## one Re atom on free-standing graphene with a single C vacancy, where it lands, in a periodic sheet of 71 atoms
r2SCAN+rVV10 results
Φ (atom side): 3.71 eV

## the gas-phase dissociative ionization e⁻ + VCl3I → VCl2I + Cl⁺ + 2 e⁻
PBE0-D3(BJ)//ωB97X-D3(BJ) results
remark: not checked against measurements
0 K thermochemical threshold energy: 16.04 eV

## reduced-density amorphous InGaZnO₄ (ρ = 5.53 g cm⁻³), O atom (neighbours Ga at 1.86 Å (which has 4 O), In at 2.07 Å (4 O), In at 2.23 Å (6 O); 2.83 Å from the defect) at an O vacancy (charge +1; the missing O was bonded to 1 In, 1 Ga and 2 Zn; nearest metals Ga at 1.8 Å, Zn at 2.0 Å, In at 2.3 Å, Zn at 2.6 Å and Ga at 3.5 Å)
HSE06 on r2SCAN geometries results
remark: a learned potential made the glass; this form is never the stable one in HSE06
N_s↑ − N_s↓ in the atom's PAW sphere: 0.008 electrons
p-projected spin density integrated over the atomic PAW sphere: 0.057 electrons

## the reaction Ti(CH3NCH2)(N(CH3)2)3* → Ti(N(CH3)2)3* + CH3NCH2* on Al-terminated Al3Ti(110)
optB88-vdW//rev-vdW-DF2 results
remark: the same calculation in rev-vdW-DF2 missed its lab check; the barrier may be too low, as DFT didn't follow the whole path
activation energy (E_a) relative to the adsorbed reactant state: 0.63 eV

## theta-alumina [C2/m], vacancy on the aluminum sublattice, charge +2, spin 3/2, on the Al site with 4 O at a mean 1.77 Å, about C1 symmetry, nucleus: Al with 6 O at 1.85 to 2.00 Å, 1.9 Å from the atom with the most spin, mean of 2 alike
r2SCAN on HSE06 geometries results
remark: a lower, rearranged state exists; the state is in doubt; the ground state is unsure; the isotropic part lacks core polarization
isotropic ²⁷Al HFCC: -8.11 MHz
axial hyperfine coupling constant b of ²⁷Al with A∥ = a + 2b: 0.34 MHz

## tantalum hemicarbide [P-3m1], solute Mo atoms, Δμ_i ≤ 0 and vacancy E_f ≥ 0 as the only bounds on the rich limits, no limits from other compounds
RPBE on r2SCAN geometries results
remark: not checked against measurements
equilibrium activation energy for diffusion by the interstitial mechanism, relative to its most stable site (Ta-rich limit): 9.11 eV
equilibrium activation energy for diffusion by the interstitial mechanism, relative to its most stable site (C-rich limit): 10.10 eV

## initially unpassivated copper (100) surface with oxygen adsorbed to an areal density of 23.7 atoms/nm², removal of one surface atom as Cu(g), periodic surface cell, 1.01 nm² in area
rev-vdW-DF2//r2SCAN+rVV10 results
remark: not checked against measurements; a rebuilt layer, which a real surface needn't reach; an upper bound; its electronic state is in doubt; r2SCAN+rVV10's magnetism here may be an artefact
energy required for removal at the least strongly held site found, any ligands being taken from the surface: 3.94 eV

## silicon-I, vacancy next to a substitutional arsenic dopant, spin-polarized, total moment 0 μB at charge state +1 and 1 μB at charge state 0
HISS results
remark: such values missed their lab check
E_em for electron capture at q = +1 (vertical, if radiative): 0.93 eV
vertical defect-to-conduction-band transition energy, initial charge 0: 1.28 eV
vertical emission energy for radiative hole capture at charge state 0: 0.13 eV
vertical absorption energy for exciting a valence band electron to the defect at charge +1: 0.49 eV